Simulation summary

Within rev-vdW-DF2, Ni(iPr-amd)2 adsorbed on Al/Ni-terminated NiAl(110) precovered with 8.5 H per nm² (1.64 nm² cell, iPr-amd: N,N'-diisopropylacetamidinate) is found to have a shortest Ni–Al bond length between adsorbate and surface of 2.60 angstrom and a shortest nickel-nickel bond from adsorbate to surface of 2.65 angstrom.